Calculated properties

At the PBEsol+U+V (U and V by linear response) level, cubic spinel CoFe2O4 (element: Fe) shows a largest moment of an atom by PBEsol+U+V of 3.96 μB. According to PBEsol+U+V (U and V by linear response), alpha-MnSO4 has a largest moment of an atom by PBEsol+U+V of 4.24 μB.